At the LDA on r2SCAN+rVV10 geometries level, an unsupported 6-cation-layer slab model of the rutile (P42/mnm) TiO2 (110) surface (2×1 cell, bare, doped with 1 N for O and 1 F for O per 38 Å² cell, dopants in the second cation layer) (remark: not checked against measurements) shows a solution energy of N taking up HF and NH3 and giving off H2O of 1.468 eV per N and a change in the vacuum level difference across the slab relative to the undoped slab (surface closer to the dopants minus surface farther away) of 0.00 eV. At the one-shot HSE06 on r2SCAN+rVV10 orbitals and geometries level, a freestanding ZrO2 membrane with (001) faces and 6 cation layers, derived from the monoclinic P21/c polymorph (2 × 1 lateral cell, no adsorbates, 2 N-for-O substitutions and 1 O vacancy per 54 Å² of cell area, dopants in the outermost cation plane) (remark: not checked against measurements) shows an E_sol (NH3 in, H2O out) of 2.475 eV per N.